TcNb2B2 (P4/mbm), O interstitial (O_i)
functional: r2SCAN
O–host binding energy for a single guest atom: 1.11 eV
lattice volume expansion due to a single oxygen interstitial: 6.4 Å3
change in total magnetic moment of the cell on adding one O atom: 0.00 μB

Ti2Si (P63/mmc), O interstitial (O_i)
functional: r2SCAN
O–host binding energy for a single guest atom: 2.88 eV
lattice volume expansion due to a single oxygen interstitial: 8.6 Å3
change in total magnetic moment of the cell on adding one O atom: 0.00 μB

Fe2CaBaO5 (P4/mmm), interstitial O (O_i)
functional: r²SCAN+U
O–host binding energy for a single guest atom: -0.14 eV
lattice volume expansion due to a single oxygen interstitial: 6.5 Å3
change in total magnetic moment of the cell on adding one O atom: 0.00 μB
unsigned volume change induced by one extra oxygen atom: 6.5 Å3

ScHf13As14 (P63), interstitial O
functional: r2SCAN
O–host binding energy for a single guest atom: 2.10 eV
lattice volume expansion due to a single oxygen interstitial: 10.9 Å3
change in total magnetic moment of the cell on adding one O atom: 0.00 μB

VNb11B12 (Pm), O interstitial (O_i)
functional: r2SCAN
remark: sensitive to the k-mesh
O–host binding energy for a single guest atom: 0.73 eV

hexagonal titanium diboride, O interstitial (O_i)
functional: PBEsol
O–host binding energy for a single guest atom: -2.18 eV
lattice volume expansion due to a single oxygen interstitial: 10.5 Å3
change in total magnetic moment of the cell on adding one O atom: 0.00 μB

InNb5 (P4/mmm), O interstitial (O_i)
functional: r2SCAN
remark: in a cell of 24 atoms
O–host binding energy for a single guest atom: 4.02 eV
lattice volume expansion due to a single oxygen interstitial: 7.5 Å3

ZnK4O3 (P-1), interstitial O (O_i)
functional: r2SCAN
O–host binding energy for a single guest atom: 0.50 eV
lattice volume expansion due to a single oxygen interstitial: 14.5 Å3
change in total magnetic moment of the cell on adding one O atom: 0.00 μB